| Crystal | System | Functional | Remark | E_ads before reaction (negative = bound) [eV] | Reaction energy with both reactants and products at infinite separation [eV] | Reaction energy ΔE, separated reactants → adsorbed products (before desorption) [eV] |
|---|---|---|---|---|---|---|
| hydroxylated α-cristobalite SiO2(101) with 4.9 single silanols per nm² | reaction O-Sb(OEt)2* + Te(SiMe3)2 → O-Sb(OEt)(Te(SiMe3))* + SiMe3(OEt) (ligand swap with a co-reactant; following O-H* + Sb(OEt)3 → O-Sb(OEt)2* + EtOH; the grafted Sb is bonded to one O of the surface), A = 1.63 nm² per surface cell | RPBE//r²SCAN+rVV10 | not checked against measurements | 0.40 | -0.65 | 0.81 |